DFT results

1. ordered W0.75Mo0.25 in No. 123, neutral interstitial carbon atom, 32-atom host supercell: GGA-PBEsol density of states within about 0.4 eV of the Fermi energy 0.559 states/eV per atom
2. Nb4CoAs in P4/mcc: SevenNet-l3i5 (machine-learned potential) bulk modulus 210 GPa
3. CuNi2Sb(110) surface in No. 225, 6.3 Å thick film: GGA-PBEsol computed Eg 0.00 eV
4. Al2Te4Zn in No. 111, gallium substituting for zinc, 1 of 4 replaced: r²SCAN net spin magnetic moment per cell 0.926 μB, highest spin magnetic moment among all atomic sites 0.212 μB
5. Ga5N2P3 in Cm: r²SCAN a 6.238 Å, unit-cell edge length b 3.601 Å, c-axis length 14.88 Å
6. cubic K2SiF6 in Fm-3m: DFT-LDA formation energy from the elements -3.38 eV atom⁻¹ [experimental value: formation enthalpy = -2956 kJ/mol (298 K)]
7. alpha-KLuO8W2, neutral potassium self-interstitial, relative to the pure elements, supercell of 24 atoms: r2SCAN+D3(BJ)-ATM E_form 2.34 eV
8. Sr2TcO4, (001) film, about 13 Å thick, with Ba for the outermost Sr: r²SCAN density of states within about 0.2 eV of the Fermi energy 0.301 states/eV per atom